DFT results

[HSE06 ΔSCF on r²SCAN+rVV10 geometries] low-cristobalite SiO2 (101) facet terminated by single silanols at 4.9/nm², C atom (in C6H20GeHfN3O3; bonded to 3 H and N; one of 6 alike) of the adsorbed product of the step Ge-O-H* + Hf(NMe2)4 → Ge-O-Hf(NMe2)3* + HNMe2 (earlier: GeCl4 binds at O-H and loses Cl as HCl, then H2O replaces the grafted group's Cl with OH, releasing HCl (three times)), at a coverage of 0.61/nm² (remark: its lab check passed, but had no case like this; the product may have lower forms): C 1s XPS binding energy referred to the vacuum level of the surface before adsorption and calibrated to a single measured peak = 290.63 eV